Computed values

compound & symmetry & system & method & remark & result \\
\hline
amorphous In2O3 containing an O_i defect & - & charge -2, as an oxide ion, with O bonded to In at 2.02 Å, In at 2.04 Å, In at 2.17 Å & r²SCAN & a learned potential made the glass & highest harmonic frequency from a partial Hessian of the defect atoms only 665 cm^-1; QTAIM charge of that O atom -1.27 e \\
clean Ru(0001) & - & band of the C-O stretch of CO bonded to Ru (mixed with the C-O stretch of CO bonded to W; one mode per cell) at the reacting site before the step W(CO)5* → W(CO)4* + CO* (earlier: W(CO)6 dissociates at its bond to CO), 1.0 nm² cell & r2SCAN+rVV10 & such values missed their lab check in r2SCAN+rVV10 & wave number (harmonic) 2013 cm^-1 \\
the first transition state in the aqueous cleavage of the In-O bond of In(OH)2(H2O)-OZn(OH)(H2O)2 (a cluster model of an oxide of In, Ga, Zn or Sn, such as IGZO or ITO) by F⁻ & - & 3 further explicit waters, etchant at 1 mol/L, a path on which the metal first binds the new group; at this point: In-F forms & ωB97M-V/SMD//B3LYP-D4 & - & Wiberg bond index of the forming In–F bond 0.11 \\
reaction Ir(cod)Cp(g) + 67/2 N2O(g) → Ir(s) + 12 CO2(g) + CO(g) + 67/2 N2(g) + 17/2 H2O(g) & - & cod: 1,5-cyclooctadiene & CCSD(T) with measured sublimation enthalpies & - & ΔH_rxn(298 K) -103.31 eV \\
monoclinic HfO2 & P2_1/c, #14 & Ti–O complex (Ti_Hf–O_i), charge -1, spin 1/2, about C1 symmetry, nucleus: Hf with 8 O at 2.05 to 2.33 Å, 2.12 Å from the atom with the most spin & HSE & this charge is never the stable one & local spin population from Voronoi analysis -0.015 electrons; l = 0 projected spin population in the atom's PAW sphere -0.001 electrons; PAW-sphere p spin population of the atom -0.001 electrons; d-projected spin magnetization within the atom's PAW sphere -0.015 electrons \\
CH3CH(CH2)OH adsorbed on Pt(111) & - & - & r2SCAN+rVV10//rev-vdW-DF2 & the same calculation in rev-vdW-DF2 missed its lab check & formation energy relative to CH4(g), H2O(g) and H2(g) 1.75 eV \\
clean Cu(100) & - & C atom (bonded to 3 H and C; one of 2 alike) of intact adsorbed Ru(EtCp)2, coverage 0.99 per nm² & PBEsol ΔSCF on r2SCAN+rVV10 geometries & its lab check passed, but had no case like this; partly dissociated, with a bond stretched by over 18% & C 1s binding energy (referenced to the Fermi level, calibrated to one measured line) 285.09 eV \\
aqueous oxidation of the Si-Si bond of Si(OH)3-SiH2BH3⁻ (a cluster model of boron-doped silicon) by HO2⁻ & - & 3 further explicit waters, etchant at 1 mol/L, multistep oxidation & PBE0-D3(BJ)/SMD//B3LYP-D4 & this method missed its lab check; the change with temperature is unreliable; continuum solvation is poor at so high a charge & per-bond log10 TST rate (rate in s⁻¹) for 1 M etchant at T = 80 °C 2.5 \\
wurtzite CdS & - & Cd-site Sr & DD-RSH-CAM & a further charge may be stable & sole stable charge state 0.00 e \\
rutile TiO2 & P4_2/mnm, #136 & Ti monovacancy, net spin 0 μB at charge -2 and 1 μB at charge -3, in a metastable form at charge -3 & HSE & one charge is never the lowest (negative U); an unsure charge correction; depends on the cell's size; the host also self-traps holes; such energies were too low in their lab check & vertical photoluminescence energy for hole capture at charge -3 2.15 eV \\
gaseous Ge(dmamp)2 & - & name: bis(1-dimethylamino-2-methyl-2-propoxo)germanium & G0W0@ωB97X-D3(BJ)//ωB97X-D3(BJ) & not checked against measurements & binding energy of occupied level 24, counted from the highest, with levels of like energy grouped 22.0 eV; binding energy of occupied level 25, counted from the highest, with levels of like energy grouped 22.6 eV; binding energy of occupied level 26, counted from the highest, with levels of like energy grouped 23.1 eV; binding energy of occupied level 27, counted from the highest, with levels of like energy grouped 24.2 eV; binding energy of occupied level 28, counted from the highest, with levels of like energy grouped 28.4 eV; binding energy of occupied level 29, counted from the highest, with levels of like energy grouped 29.4 eV \\
Y-substituted InP (F-43m, 1.56% Y occupancy on the In site, 3.1×10²⁰ cm⁻³) & - & periodic array of neutral dopants, at the undoped r2SCAN+rVV10 lattice, no spin-orbit coupling & r²SCAN & not checked against measurements & conduction band velocity renormalization v/v_undoped at the nominal Fermi level for one electron per dopant (corrected for Brillouin-zone folding) 0.99; unfolded conduction band (CB) weight at the Fermi level for an electron density equal to the dopant density 95 %; Y contribution to the conduction band at the energy reached by filling it with one electron per dopant 0.8 %; wavefunction weight of the undoped conduction band on the replaced atom, at the nominal Fermi level for one electron per impurity atom 0.9 % \\